Simulation summary

When trigonal CsKGe2Bi2 in P3m1, trigonal is calculated with PET-OMat-S (machine-learned potential), the E_form is -0.15 eV/atom. When rhombohedral Po3Sb2 in R-3m, rhombohedral is calculated with rev-vdW-DF2, the mean atomic volume is 34.8 Å³ per atom. When monoclinic LuSc3C3 in Cc, monoclinic is calculated with r2SCAN meta-GGA, the E_form is -0.67 eV/atom. We ran RPA@PBEsol on tetragonal CuVAl in I4mm, tetragonal (remark: doubtful: it includes the strain energy of another functional's geometry) and found that its E_form is -0.15 eV/atom. When monoclinic C6H10S2 in P2_1/c, monoclinic is calculated with r2SCAN+D3(BJ), the mean atomic volume is 10.5 Å³ per atom. When monoclinic ZrPt2S6 in C2/m, monoclinic is calculated with vdW-DF-cx, the calculated min. direct gap is 1.053 eV. We ran TM on hexagonal Y3PdNiCuAl3 in P-6, hexagonal and found that its mean atomic volume is 18.7 Å³ per atom. We ran SevenNet-0 (machine-learned potential) on monoclinic Hf5ZrC2 in C2, monoclinic and found that its E_form is -0.53 eV/atom. When monoclinic Hf2ZrO in Cc, monoclinic (-0.5% biaxial strain in the (001) plane) is calculated with r2SCAN+D3(BJ), the mean atomic volume is 17.1 Å³ per atom. When Sr2RuS4 in I4/mmm is calculated with GGA-PBEsol, the mean atomic volume is 22.0 Å³ per atom. When tetragonal Ni7Ir in P4/mmm, tetragonal is calculated with r2SCAN meta-GGA, the calculated electronic band gap is 0.00 eV. When Ba3RuS6 in R-3c is calculated with GGA-PBEsol, the calculated electronic band gap is 0.00 eV. When Zr3TiSb2As2 in P-6m2 (P3m1 order with 15% unlike pairs) is calculated with r2SCAN meta-GGA (remark: doubtful: a label or description may not fit the structure that was computed), the near-Fermi-level density of states (DOS, window half-width ≈ 0.4 eV) is 0.372 states/eV per atom and the ΔE relative to the P3m1 ordered structure (20% unlike pairs) is 0.976 meV atom⁻¹. When orthorhombic Mn5Pd in Pmmm, orthorhombic is calculated with GGA-PBEsol, the E_form is 0.09 eV/atom. We ran AM05 on trigonal PbMnWO6 in P312, trigonal (spins 90° spiral) and found that its largest on-site spin moment is 2.599 μB and its relative total energy (ferromagnetic start = 0) is -5.515 meV per Mn atom. We ran GGA-PBEsol on trigonal Eu2Ni3 in P-3m1, trigonal and found that its magnetic moment per atom is 2.78 μB/atom.